compound & case & functional & average in-plane Young's modulus of the sheet [N/m] \\
\hline
Sb2Te3 & 2D sheet & DFT-LDA & 61.39 \\
VSSe & sheet & MACE-MPA-0 (machine-learned potential) & 86.20 \\